Computed values

With r2SCAN+D3(BJ)-ATM, we obtain for BaCa$_2$Br$_6$ [P$\bar{3}$1m] a theoretical widest band gap in the vicinity of the Fermi level of 5.447 eV and a theoretical energy separation between the highest filled and lowest empty states of 5.447 eV.
With AM05, we obtain for C$_{N}$ (4-fold site) in rhombohedral sodium azide (1 in 39) a theoretical widest band gap in the vicinity of the Fermi level of 3.305 eV and a theoretical energy separation between the highest filled and lowest empty states of 0.000 eV.
With HSE06 hybrid DFT, we obtain for Se$_{As}$ in Al$_3$BP$_3$As [Pmm2] (1 in 4) a theoretical widest band gap in the vicinity of the Fermi level of 1.338 eV and a theoretical energy separation between the highest filled and lowest empty states of 0.000 eV.
Calculations on a neutral Se vacancy (next to 1 Cd and 3 Mg) in MgCd2Zn2Se5 [R3m] (40-atom cell) with SCAN+rVV10 yield a theoretical widest band gap in the vicinity of the Fermi level of 1.338 eV and a theoretical energy separation between the highest filled and lowest empty states of 1.338 eV.
Calculations on neutral Cd$_{Sn}$ in Cd$_2$SnO$_4$ (cadmium stannate) [C2/m] (28-atom cell) with MGGAC yield a theoretical widest band gap in the vicinity of the Fermi level of 0.927 eV and a theoretical energy separation between the highest filled and lowest empty states of 0.000 eV.
With r2SCAN+D3(BJ)-ATM, we obtain for As substituting for O (site 2 of 2) in BeH2O2 [P212121] (1 in 16) (remark: doubtful) a theoretical widest band gap in the vicinity of the Fermi level of 2.056 eV.
Calculations on Bi$_{Sn}$ in MgSnP$_2$O$_8$ [C2/m] (1 in 4) with GGA-PBEsol yield a theoretical widest band gap in the vicinity of the Fermi level of 2.419 eV and a theoretical energy separation between the highest filled and lowest empty states of 0.054 eV.
With GW (G₀W₀@r2SCAN), we obtain for As substituting for P in a sheet of NaAlP2Se6 (25% As) a theoretical widest band gap in the vicinity of the Fermi level of 3.851 eV and a theoretical energy separation between the highest filled and lowest empty states of 3.851 eV.